* Sr2ZrRuO6 [P4/mmm]: DFT (LDA) (remark: doubtful) heat of formation -3.0 eV atom⁻¹
* η-Cu2In [P63/mmc]: DFT-PBE (remark: doubtful: it includes the strain energy of another functional's geometry) heat of formation 0.1 eV atom⁻¹ [experiment: formation enthalpy = -24 kJ/mol (η)]
* cubic caesium lithium molybdate: DFT-r2SCAN heat of formation -2.3 eV atom⁻¹
* KAs4O6I [P6/mmm]: DFT-PBEsol heat of formation -1.3 eV atom⁻¹
* silicon(IV) oxide [I-4]: rSCAN (remark: doubtful: it includes the strain energy of another functional's geometry) heat of formation -3.0 eV atom⁻¹ [experiment: SiO2 (phase not stated): formation enthalpy = -911 kJ/mol]
* TiMoCo2 [Cmmm]: AM05 heat of formation -0.1 eV atom⁻¹
* PbSiP2 [P3m1]: DFT (LDA) (remark: doubtful: it includes the strain energy of another functional's geometry) heat of formation 0.1 eV atom⁻¹
* LaGa2N3 [P-3m1]: DFT-PBEsol heat of formation -0.3 eV atom⁻¹
* WTiSi [Cmcm]: DFT (LDA) heat of formation -0.2 eV atom⁻¹
* BaCaTi2O6 [Pm]: DFT (LDA) (remark: doubtful: it includes the strain energy of another functional's geometry) heat of formation -3.5 eV atom⁻¹
* Ti2GeO6 [C2]: vdW-DF2 heat of formation -2.7 eV atom⁻¹
* Hf2SnSiO8 [Imm2]: DFT-PBEsol (remark: doubtful: it includes the strain energy of another functional's geometry) heat of formation -2.8 eV atom⁻¹
* W2MoReS8 [P-6m2]: PBE+D3(BJ) heat of formation -0.8 eV atom⁻¹
* Sr3TiRu2O9 [Cmmm]: SevenNet-0 (machine-learned potential) heat of formation -2.3 eV atom⁻¹
* Al3Sn [P63/mmc]: DFT (LDA) heat of formation 0.1 eV atom⁻¹
* Al3B3N4As2 [P3m1]: PET-OMAD-S+D3(BJ) (machine-learned potential) heat of formation -0.1 eV atom⁻¹
* HfSi3CGe3 [Pmm2]: PET-OMAD-S (machine-learned potential) heat of formation 0.1 eV atom⁻¹
* CdHgZn2S4 [P3m1]: DFT-PBE heat of formation -0.6 eV atom⁻¹
* Cd7SSe6 [Imm2]: MACE-MPA-0 (machine-learned potential) heat of formation -0.6 eV atom⁻¹
* TiNiSi2 [P4/mmm]: DFT-PBE (remark: doubtful: it includes the strain energy of another functional's geometry) heat of formation -0.5 eV atom⁻¹
* Ga2PCl [P-6m2]: rev-vdW-DF2 heat of formation -0.3 eV atom⁻¹
* Mg2GeHfO6 [Cc]: MS2 (remark: doubtful: it includes the strain energy of another functional's geometry) heat of formation -2.5 eV atom⁻¹
* Sr4Bi2O [I4/mmm]: PBE+D3(BJ) (remark: doubtful: it includes the strain energy of another functional's geometry) heat of formation -1.6 eV atom⁻¹
* Ba3GeSe4 [P4/mmm]: DFT (LDA) (remark: doubtful: it includes the strain energy of another functional's geometry) heat of formation -1.5 eV atom⁻¹